First-principles data

Calculations on Sr on the Hf site complexed with C on the O site in hafnium zirconium oxide (HfZrO4) (space group Pc, #7) (polar orthorhombic phase, Hf and Zr in alternate (001) planes, charge -1, spin 1/2, on the O site with 2 Hf and 1 Zr at a mean 2.11 Å, about C1 symmetry, nucleus: Hf with 7 O at 1.99 to 2.60 Å and 1 C at 2.17 Å, 2.17 Å from the atom with the most spin) with HSE (remark: the isotropic part lacks core polarization) yield a principal ¹⁷⁷Hf hyperfine value (smallest in size) of 3.11 MHz, a principal ¹⁷⁷Hf hyperfine value (middle in size) of 4.60 MHz and a principal ¹⁷⁷Hf hyperfine value (largest in size) of 13.9 MHz.
With HSE, we obtain for Si on Hf's site next to Zr on Hf's site in HfO2 (space group Pca21) (charge -1, spin 1/2, about C1 symmetry, nucleus: Hf with 7 O at 2.11 to 2.25 Å, 3.28 Å from the atom with the most spin) (remark: the electron may be partly the host's own; the isotropic part lacks core polarization) a principal ¹⁷⁷Hf hyperfine value (smallest in size) of 9.85 MHz, a principal ¹⁷⁷Hf hyperfine value (middle in size) of 10.2 MHz and a principal ¹⁷⁷Hf hyperfine value (largest in size) of 12.4 MHz.